Calculated properties

Calculations on YScTa2O8 (yttrium scandium tantalum oxide) (P1, no. 1) with HSE (remark: doubtful: it includes the strain energy of another functional's geometry) yield an energy of mixing from YTaO4 and ScTaO4 in the P21 structure of 7.691 meV/atom.